Calculated properties

SnGeSi2S8 (Pmmm) was studied in PBEsol, where its formation enthalpy equals -0.2 eV per atom.
titanium orthosilicate (TiSiO$_{4}$) (P2) was studied in PBEsol (remark: doubtful: it includes the strain energy of another functional's geometry), where its formation enthalpy equals -2.9 eV per atom.
Within PBE, vacancy-ordered double perovskite cesium hexachlorotungstate(IV) is found to have a formation enthalpy of -1.4 eV per atom. Experimentally, Cs2WCl6 (Fm-3m) has a formation enthalpy of -1446 kJ/mol (298 K, combustion calorimetry).
WMoSeSTe2 (P3m1) was studied in PET-OMat-S (machine-learned potential) (remark: doubtful: it includes the strain energy of another functional's geometry), where its formation enthalpy equals -0.4 eV per atom.